Calculated properties

At the r2SCAN+rVV10 level, the etch step (*Si)SiF3 + HF(g) + HF(g) → *SiH + HF(g) + SiF4(g) (HF breaking the last Si-Si back bond, with a second HF as the proton's relay; once the site has reacted with 2 HF) on H-terminated Si(100)-(2×1), one H per dimer atom (simulation cell with a 1.18 nm² cross-section parallel to the surface) shows a ΔZPE of activation from the adsorbed state of -0.14 eV, a zero-point energy correction to the transition-state energy, relative to the separated reactants of 0.01 eV, a ΔZPE of co-adsorption of both reactants, pre-reaction of 0.15 eV and a ZPE correction to the reaction energy (separated reactants → separated products) of 0.02 eV.